## W substituting for Sc at the coincidence interface of Al3Sc(111) with Ti(0001), one solute atom per 0.87 nm², matched at 1:4 surface cells, rotated by 0°, Ti strained by -1.6% and -1.6%
RPBE results
remark: the same calculation in r2SCAN missed its lab check; an idealized interface, with no sites tried inside the Ti; the conductor would break within itself first
change in Griffith work of interfacial separation per solute atom (Rice-Wang, negative if embrittling), solute on the titanium fracture surface: 3.69 eV

## Ti substituted at Sc sites of the Al3Sc(111)/graphene bilayer coincidence interface, one solute atom per 0.87 nm², matched at 3:16 surface cells, rotated by 30°, graphene strained by 1.8% and 1.8%
RPBE+D4 results
remark: the same calculation in r2SCAN missed its lab check; an idealized interface, with no sites tried inside the graphene
solute-induced change in the work of separation per solute atom in the Rice-Wang model, solute on the Al3Sc side after fracture (negative = embrittling): 0.01 eV